Calculated properties

Task: estimate the PBEsol result for orthorhombic SrZnGa₂Sn (#44).
Answer: lowest Γ-point phonon frequency excluding acoustic modes (imaginary reported as negative) 41.95 cm⁻¹, electron-phonon coupling constant λ 0.383 and mean free path of electrons at room temperature 9.424 nm